* interfacial O-vacancy–NH complex at the monoclinic HfO2(001)/amorphous SiO2 interface, 6.2 Å into the a-SiO2 from interface 1: TASK (remark: one site in one model; shallow levels aren't counted) stable charge state with the Fermi level at the VBM of monoclinic HfO2 1 e, equilibrium charge state q for EF at the monoclinic HfO2 CBM 0.00 e